Computed values

Within r²SCAN+rVV10, NaBa2O [Cmme, no. 67] is found to have an unscreened plasma frequency of 2.38 eV, a v_F,rms of 4.47 ×10⁵ m/s, a ρ·λ of 39.8 ×10⁻¹⁶ Ω m², a plasma frequency along the direction where it is lowest of 2.07 eV, a maximum plasma frequency of 2.65 eV and a resistivity scaling figure of merit ρλ for the best axis of 33.0 ×10⁻¹⁶ Ω m².

Within r²SCAN, Ba2Cu2CmNbO8 [P4/mmm, no. 123] is found to have an E above hull of 0.0 meV atom⁻¹, an E_coh of 5.76 eV/atom, a mass density of 7.71 g/cm^3, a net magnetisation of 0.00 μB per formula unit and a ΔH_f (incl. SOC) of -2.553 eV/atom.